We ran r2SCAN on Ba₂SbBr (R3̄m, No. 166) (in the unit cell of Ba₂BiBr) and found that its VRH shear modulus G is 12.36 GPa, its Hill Young's modulus EH is 30.77 GPa, its elastic stiffness c11 is 42.38 GPa, its elastic stiffness c12 is 13.58 GPa and its elastic stiffness c13 is 13.62 GPa. We ran TASK on PbTiO₃ (R3̄c, No. 167) and found that its median energy of optical transitions is 6.649 eV.